DFT results

Crystal  Space group  Case  Functional  Remark  Result
hydroxylated monoclinic ZrO2(-111), with 4.5 bridging OH per nm²  -  reaction MoCl5 → MoCl4* + Cl* at a full inhibitor layer of aniline (bound by aniline + OH* → C6H6N* + H2O; 2.3 per nm²), 1.33 nm² cell, gas at 10 Pa  transition-state theory on HSE06-D3(BJ)//r²SCAN+rVV10  not checked against measurements; an unconfirmed saddle; other bonds change too; the product can fall back, so it assumes a further step that takes 1 s; with estimated vibrations  log10 of the net turnover frequency in s⁻¹ at 250 °C, neglecting competing reactions -4.2; log10 of the net turnover frequency in s⁻¹ at 400 °C, neglecting competing reactions -3.4; log10 of the net turnover frequency in s⁻¹ at 550 °C, neglecting competing reactions -2.9
interstitial Cl in amorphous In-Ga-Zn oxide (In:Ga:Zn = 2:1:1)  -  at a site where it rests at charge -1 as a chloride ion, with Cl bonded to Ga at 2.56 Å, In at 2.62 Å, In at 2.66 Å, Fermi level at the conduction band minimum, against ½Cl2  HISS  a learned potential made the glass; not checked against measurements; one site in one model; includes a lasting rearrangement of the glass  defect formation energy, q = -1 -0.24 eV
Ru2Al3  #139  hop of a host Ru atom into an adjacent Ru vacancy, 3.02 Å jump with fractional vector 0, 0, -0.21  DFT (PBEsol)  not checked against measurements  migration barrier 2.12 eV
hydrogen-passivated (2×1) reconstruction of the silicon (001) surface, outside the reaction site  -  reaction Si2H6(g) → SiH3* + SiH3* (dissociative adsorption) at the two atoms of one dimer (bare Si and bare Si), 2.36 nm² cell  transition-state theory on rev-vdW-DF2//r²SCAN+rVV10  r2SCAN+rVV10 missed its lab check on barriers  log10 of the reaction rate per free site in s⁻¹ from the gas at 1 Torr and 400 °C 1.4; log10 of the reaction rate per free site in s⁻¹ from the gas at 1 Torr and 600 °C 1.6; log10 of the reaction rate per free site in s⁻¹ from the gas at 1 Torr and 800 °C 1.8; log10 of the reaction rate per free site in s⁻¹ from the gas at 1 Torr and 1000 °C 2.0; lg(k/s⁻¹), adsorbed state → TS, at 400 °C 9.4; lg(k/s⁻¹), adsorbed state → TS, at 600 °C 10.2
amorphous In-Ga-O with In:Ga = 1:1  -  O atom (neighbours In at 2.09 Å (which has 6 O), In at 2.10 Å (6 O), In at 2.13 Å (5 O)), defect-free, quenched sample 3, 1 eV broadening, energy scale calibrated to ZnO's measured peak  LAK with a full core hole on r²SCAN geometries  not checked against measurements; a learned potential made the glass  absolute height of the 1st of 3 peaks in the oxygen K-edge absorption spectrum 1.19 Mb; cross section at the 2nd of 3 maxima in the O K-edge NEXAFS 0.81 Mb; photoabsorption cross-section σ at the 3rd of 3 O K-edge peaks 0.48 Mb
the aqueous cleavage of the Si-Si bond of SiH3-SiH3 (a cluster model of silicon) by HF2⁻  -  3 further explicit waters, etchant at 1 mol/L, associative path  PBE0-D3(BJ)/SMD//B3LYP-D4  this method missed its lab check; the change with temperature is unreliable  log10 of the per-bond transition state theory rate in s⁻¹ at 80 °C in 1 M etchant -3.2
amorphous SnO2  -  reaction Sn-O + HF → Sn-F + H-O of one molecule with one Sn-O bond, at one 2.02 Å bond picked as typical, with the attacked Sn bonded to 6 O, and the leaving O to 3 Sn at angles of 123° and 139° to the bond  r²SCAN+rVV10  this method missed its lab check on reaction energies; a learned potential made the glass; other bonds change too; the search is unsure in glasses with a metal; the molecule splits at another bond first; the attacked bond doesn't fully break  energy change on reaction, starting from the free gas and the gas-free glass (negative when favoured) -0.10 eV
dissociative ionization of gas-phase RhF2Cl by electron impact to give RhFCl⁺ + F + 2e⁻  -  -  B2GP-PLYP-D3(BJ)//ωB97X-D3(BJ)  not checked against measurements; a ground state's spin is unsure  E_th (thermochemical, 0 K) 13.32 eV